DFT results

Calculations on substitutional Ge on the Ga site (site 1 of 3) in Ca2Ga4InPt3 in C222 (1 of 12 replaced) with GGA-PBEsol yield a density of states within about 0.4 eV of the Fermi energy of 0.450 states/eV per atom.

Calculations on the (0001) face of MoNi3Pt3 in P6_3/m (4.3 Å slab) with r²SCAN yield a density of states within about 0.2 eV of the Fermi energy of 1.122 states/eV per atom.

With r²SCAN, we obtain for substitutional Sb on the Se site (site 3 of 3) in ordered SrS0.25Se0.75 in P2/c (1 of 12 replaced) a net spin magnetisation per cell of 1 Bohr magnetons and a largest on-site spin moment of 0.529 Bohr magnetons.

With optB88-vdW, we obtain for the (11-20) face of F6SrZn2 in P-31m (5.3 Å slab) (remark: doubtful: it includes the strain energy of another functional's geometry) a surface energy of 0.61 J/m^2.

With GGA-PBEsol, we obtain for BaCdSeSO8 in P1 an energy relative to the composition-weighted average of BaCdS2O8 and BaCdSe2O8 in their R-3 forms of 3.019 meV per atom.

Calculations on ordered Mg0.5Zn0.5In2O4 in R3m with GGA-PBEsol yield a theoretical largest eigenvalue gap in the neighborhood of the Fermi level of 1.222 eV and a theoretical electronic gap between occupied and empty levels of 1.222 eV.

Calculations on Ru4Sn4Sr3 in I-43m with HSE06 yield a ΔH_f of -0.37 eV atom⁻¹.

With GGA-PBEsol, we obtain for the (0 1 0) face of GaPSbSr2 in P2_1/m (4.4 Å slab) an IP of 3.57 eV.

Calculations on the neutral I vacancy in AuCl2IRb4 in P2/m (32-atom supercell) with r²SCAN yield a net spin magnetisation per cell of 1 Bohr magnetons and a largest on-site spin moment of 0.018 Bohr magnetons.

With r²SCAN, we obtain for substitutional Si on the Sb site (8-fold site) in RbSb in P2_1/c (1 of 16 replaced) a substitution energy of 1.55 eV.

With LDA, we obtain for OsRh4 in C2/m a density of states within about 0.4 eV of the Fermi energy of 1.134 states/eV per atom.

Calculations on a neutral Se self-interstitial in ordered Hg0.25Zn0.75S0.25Se0.75 in P1 (32-site supercell, all Δμ = 0 relative to the elemental phases) with GGA-PBEsol yield an E_form of 1.86 eV.